First-principles data

α-alumina, complex of a N-on-O substitution and Cu in an interstitial position (N_O–Cu_i), charge +3, spin 3/2, about C1 symmetry, nucleus: O with 4 Al at 1.89 to 2.17 Å and 1 Cu at 1.93 Å, 2.75 Å from the atom with the most spin | PBEsol on HSE06 geometries (remark: the sign means little, as η is near 1) | quadrupole coupling eQVzz/h of ¹⁷O: -3.23 MHz